Calculated properties

Task: estimate the MS2 result for NiAs-type ScTe in P63/mmc (remark: doubtful).
Answer: average vF 3.124 10⁵ m/s

Task: estimate the LDA (VWN) result for delta-NbN (in the HfN lattice).
Answer: average vF 7.952 10⁵ m/s

Task: estimate the LDA result for the Mg-Au-Al compound MgAu2Al in No. 225 (remark: doubtful).
Answer: average vF 13.42 10⁵ m/s

Task: estimate the r2SCAN result for L12 TiPt3 in No. 221 (-0.5% [001] uniaxial strain).
Answer: average vF 2.668 10⁵ m/s, elastic strain energy 0.236 meV per atom and stress along the uniaxial loading direction (positive for tension) -1.099 GPa

Task: estimate the HSE06 result for Ta3Al in P4/mmm (remark: doubtful).
Answer: average vF 5.196 10⁵ m/s

Task: estimate the PBEsol result for CsCl-type MnPd ((111)-plane biaxial strain: -3%) (remark: not the ground state; doubtful).
Answer: average vF 4.764 10⁵ m/s

Q: What does r2SCAN give for gamma-ZrH in No. 131 ((001)-plane biaxial strain: +1.6%) (remark: doubtful)?
A: The average vF is 3.418 10⁵ m/s.

Task: estimate the PBEsol result for CrSe (chromium selenide) in No. 194 (remark: doubtful).
Answer: average vF 3.525 10⁵ m/s